* melt-quenched amorphous InGaZnO$_4$ (quench rate 3 K/ps), Zn atom (neighbours O at 1.98, 1.99, 2.02 and 2.09 Å; H at 1.77 Å; nearest metal In at 2.97 Å; 1.77 Å from the defect) at interstitial H (charge 0; as H on metal; nearest metals Zn at 1.8 Å, Ga at 2.1 Å, Ga at 2.4 Å, Ga at 2.6 Å and Ga at 3.3 Å): r²SCAN (remark: a learned potential made the glass; the structure isn't a minimum in HSE06; the isotropic part lacks core polarization; this form is never the stable one in HSE06) ⁶⁷Zn Fermi contact coupling constant -40.1 MHz, ⁶⁷Zn hyperfine principal value (smallest in magnitude) -23.8 MHz, principal value of A(⁶⁷Zn) with the second-largest magnitude -46.0 MHz, ⁶⁷Zn hyperfine coupling A$_{zz}$ (largest-magnitude principal value) -50.4 MHz
* amorphous GaZnO_x (Ga/Zn = 1/5), Zn atom (neighbours O at 1.85, 1.96, 2.09 and 2.13 Å; nearest metal Zn at 2.80 Å; 5.38 Å from the defect) at an O vacancy (charge +1; the missing O was bonded to 4 Zn; nearest metals Zn at 1.8 Å, Zn at 1.9 Å, Zn at 2.0 Å, Zn at 2.4 Å and Zn at 3.1 Å): r²SCAN (remark: not checked against measurements; a learned potential made the glass; the isotropic part lacks core polarization; this form is never the stable one in HSE06) ⁶⁷Zn Fermi contact coupling constant 12.1 MHz, ⁶⁷Zn hyperfine principal value (smallest in magnitude) 11.3 MHz, principal value of A(⁶⁷Zn) with the second-largest magnitude 11.6 MHz, ⁶⁷Zn hyperfine coupling A$_{zz}$ (largest-magnitude principal value) 13.5 MHz